DFT results

[dielectric-dependent range-separated hybrid r2SCAN] C substituting for S in an isolated 2H-MoS2 monolayer biaxially compressed by 2%: most stable charge with Fermi level in mid gap = 0.00 e, highest stable charge = 0.00 e, lowest stable charge = -1 e